r2SCAN meta-GGA predicts that CeAcPa₂O₈ [I4̄m2] has a NN Pa–O separation of 2.32 angstrom, a NN Ce–O separation of 2.46 angstrom and a NN Ac–O separation of 2.52 angstrom. r2SCAN meta-GGA predicts that GeNb₃Se₆ [P6₃/mcm] has a NN Nb–Se separation of 2.61 angstrom and a NN Ge–Se separation of 2.77 angstrom. r2SCAN+U gives CuMg30CrO32 [P4/mmm] a NN Cr–O separation of 1.97 angstrom, a NN Mg–O separation of 2.01 angstrom and a NN Cu–O separation of 2.19 angstrom. r2SCAN meta-GGA predicts that TaFeSi [Pnma] has a NN Fe–Si separation of 2.35 angstrom and a NN Ta–Si separation of 2.59 angstrom.